First-principles data

## O3 Ti1 Zn1 (Pna21, #33), +3% (001) biaxial strain
HSEsol results
calculated minimum vertical band gap: 4.397 eV
measured: unstrained O3 Ti1 Zn1 (R-3): band gap = 3.1 eV

## C4 Ni1 Ta3 (Immm, #71)
GGA-PBEsol results
atomic volume: 10.2 Å³/atom

## Bi2 Ge1 Se2 Te2, free-standing 2D crystal
LDA results
remark: doubtful
IP: 4.62 eV

## Fe1 Hf1 Se1 (F-43m, #216), +1.2% axial strain in the [111] direction
rSCAN results
remark: doubtful: it includes the strain energy of another functional's geometry
elastic strain energy: -0.156 meV/atom

## InAlPAs (Pmm2)
GGA-PBEsol results
lowest ω_opt(Γ) (< 0 if imaginary): 76.16 cm⁻¹

## C1 N1 Nb1 Ta1 (P-6, #174), -1% axial strain in the [0001] direction
r²SCAN results
calculated E_g: 0.00 eV

## Cs2FeNiF6 (R3m)
r²SCAN results
largest single-site spin moment (m_max): 3.680 μ_B

## N1 Na1 O2 (Imm2, #44)
MACE-MPA-0+D3(BJ) (machine-learned potential) results
lowest ω_opt(Γ) (< 0 if imaginary): 137.6 cm⁻¹

## As2 Au1 Cu1 Fe2 (P-4m2, #115)
MACE-MPA-0 (machine-learned potential) results
atomic volume: 15.1 Å³/atom

## Ag1 Au1 Pd2 (C2/m, #12), at a pressure of 10 GPa
r²SCAN+SOC results
density of states at the Fermi level: 0.502 states/eV per atom
avg. Fermi velocity v_F: 5.622 10⁵ m/s

## O4 Ta1 Ti1 (Cmmm, #65)
CHGNet 0.3.0 (machine-learned potential) results
atomic volume: 11.5 Å³/atom

## Fe2Pt2PdNi3 (Pmm2), -4.5% uniaxial strain along [001], other dimensions held
GGA-PBEsol results
magnetic moment per atom: 1.12 μ_B/atom